First-principles data

Formula & Space group & System & Theory & Result \\
\hline
ordered CoGe0.5Si0.5(0 0 1) surface & P2_1, No. 4 & 13.5 Å slab & DFT-PBE & E_vac − EF 4.5 eV \\
ordered PdSi0.5Ge0.5 & Pmc2_1, No. 26 & Bi on the Ge site (BiGe), dopant: Bi, 25% & r²SCAN+rVV10 & D(E) averaged from about 0.4 eV below to about 0.4 eV above EF 0.304 states/eV per atom \\